At the HSE06 hybrid DFT level, B on Si's site next to Mg on Si's site in alpha-quartz SiO2 in P3221 (charge 0, spin 1/2, about C1 symmetry, nucleus: O with 1 O at 1.33 Å and 1 Mg at 2.12 Å, part of the defect and with the most spin) shows a smallest-magnitude principal value of the ¹⁷O hyperfine tensor of 60.1 MHz, a ¹⁷O principal hyperfine coupling constant (middle by magnitude) of 61.5 MHz, a ¹⁷O A-tensor eigenvalue of largest magnitude of -275 MHz and a core correction A_1c to the ¹⁷O Fermi-contact hyperfine coupling of 92.9 MHz.

According to HSE06 hybrid DFT, a substitutional Li impurity at the Hf site in monoclinic HfO₂ (charge -2, spin 1/2, about C1 symmetry, nucleus: O with 1 Li at 1.93 Å and 2 Hf at 1.95 to 2.02 Å, 2.81 Å from the atom with the most spin) (remark: this charge is never the stable one) has a smallest-magnitude principal value of the ¹⁷O hyperfine tensor of -1.87 MHz, a ¹⁷O principal hyperfine coupling constant (middle by magnitude) of -1.90 MHz, a ¹⁷O A-tensor eigenvalue of largest magnitude of -11.1 MHz and a core correction A_1c to the ¹⁷O Fermi-contact hyperfine coupling of 2.29 MHz.